Computed values

[PET-MAD-S 1.6+D3(BJ) (machine-learned potential)] rubidium hexafluoroplatinate(IV) (No. 164): ΔH_f = -2.43 eV per atom
[LAK] spinel cadmium gallate (No. 227) (remark: doubtful: it includes the strain energy of another functional's geometry): ΔH_f = -1.98 eV per atom; vs experimental value: formation enthalpy -324.1 kcal/mol, or -2.008 eV/atom (298 K)
[PBEsol] MgCoO2 (No. 166): ΔH_f = -1.72 eV per atom
[optB88-vdW] Sn5C3Ge2 (P3m1) (remark: doubtful: it includes the strain energy of another functional's geometry): ΔH_f = 0.70 eV per atom